Computed values

iridium interstitial in amorphous Ti37Al27C36, starting positions at the largest voids, after relaxation, mean over sites by DFT-r2SCAN (remark: a learned potential made the glass) -> magnetic moment of Ir at its equilibrium site 0.0 μ_B, nearest-neighbor distance of Ir in the relaxed structure 2.16 angstrom